DFT results

Ti2SiGe (C2/m), (010) surface, 9.1 Å film | PBEsol | electron work function 4.12 eV
Li₃GaAlInO₆ (Cm, No. 8) | PBEsol | enthalpy of formation -2.20 eV per atom